DFT results

When the Au_In defect in cubic In2O3 (charge 0, on the In site with 6 O at 2.13 to 2.23 Å) is calculated with DFT-r2SCAN (remark: such values missed their lab check, which had only other elements), the mean initial-state In 3d binding energy shift of 2 atoms at 3.3 Å from the defect centre, relative to the pristine crystal is 0.18 eV, the mean initial-state In 3d binding energy shift of 4 atoms at 3.5 Å from the defect centre, relative to the pristine crystal is -0.12 eV, the mean initial-state In 3d binding energy shift of 2 atoms at 3.7 Å from the defect centre, relative to the pristine crystal is 0.11 eV, the initial-state chemical shift of the indium 3d binding energy for one atom 3.8 Å from the centre of the defect, referenced to the perfect lattice is 0.08 eV and the mean initial-state In 3d binding energy shift of 2 atoms at 3.9 Å from the defect centre, relative to the pristine crystal is -0.20 eV.